Simulation summary

| crystal | symmetry | method | mean imaginary dielectric constant ε₂ due to interband transitions at wavelengths of 800 to 2500 nm |
|---|---|---|---|
| BaPd₅Bi₂ | Immm, orthorhombic | r2SCAN meta-GGA | 31 |